r2SCAN+rVV10 predicts that (cyclopentadienyl)tris(dimethylamido)hafnium adsorbed on a full inhibitor layer of butanal (bound by butanal → C4H7O* + ½ H2; 3.8 per nm²) on clean ruthenium (0001) surface (lateral cell area: 1.57 nm²) has a min. d(H···H) between adsorbate and inhibitor of 1.96 Å, a Δz of the precursor's Hf from the undisturbed layer's top heavy atom, positive above it of 2.5 Å and a total Bader charge of the adsorbed molecule of 0.03 e. r2SCAN+rVV10 gives bis(ethylcyclopentadienyl)ruthenium adsorbed on a full inhibitor layer of butanethiol (bound by BuSH → C4H9S* + ½ H2; 5.6 per nm²), less one molecule per cell, on bare TiN(100) (1.78 nm² cell) (remark: the reference layer relaxed to a lower form) a min. d(H···H) between adsorbate and inhibitor of 2.20 Å, a Δz of the precursor's Ru from the undisturbed layer's top heavy atom, positive above it of 2.5 Å and a total Bader charge of the adsorbed molecule of 0.01 e. r2SCAN+rVV10 gives (cyclopentadienyl)tris(dimethylamido)hafnium adsorbed on a full inhibitor layer of 1,3-dimethylimidazol-2-ylidene (bound by IMe → C5H7N2* + ½ H2; 3.4 per nm²), less one molecule per cell, on clean copper (111) surface (lateral cell area: 1.48 nm²) a min. d(H···H) between adsorbate and inhibitor of 2.09 Å, a Δz of the precursor's Hf from the undisturbed layer's top heavy atom, positive above it of 2.1 Å and a total Bader charge of the adsorbed molecule of -0.02 e. r2SCAN+rVV10 predicts that tetrakis(tert-butoxo)hafnium adsorbed on a full inhibitor layer of 3-hexyne (bound by hexyne → C6H9* + ½ H2; 3.4 per nm²), less one molecule per cell, on bare W(110) (1.48 nm² cell) has a min. d(H···H) between adsorbate and inhibitor of 2.14 Å, a Δz of the precursor's Hf from the undisturbed layer's top heavy atom, positive above it of 2.6 Å and a total Bader charge of the adsorbed molecule of -0.02 e. r2SCAN+rVV10 predicts that tricarbonyl(trimethylenemethane)ruthenium adsorbed on a full inhibitor layer of trimethoxy(phenyl)silane (bound by SiPh(OMe)3 + H* → SiC8H11O2* + CH4O; 2.1 per nm²) on amorphous SiO₂ film surface with an areal OH density of 4.1/nm² (lateral cell area: 1.45 nm²) (remark: one patch of a glass that a learned potential made; the slab has a lower form) has a min. d(H···H) between adsorbate and inhibitor of 2.22 Å, a Δz of the precursor's Ru from the undisturbed layer's top heavy atom, positive above it of 0.7 Å and a total Bader charge of the adsorbed molecule of -0.01 e.